Simulation summary

When Ag3Al2Zn2 (No. 2) is calculated with r2SCAN (remark: metallic, and in good metals electrons carry most of the heat), the bulk/shear modulus ratio is 2.91, the vl is 4.37 km/s, the transverse elastic wave velocity vt is 2.12 km/s, the average sound velocity is 2.38 km/s, the Debye temperature (ΘD) is 282 K and the minimum lattice thermal conductivity is 0.76 W/mK.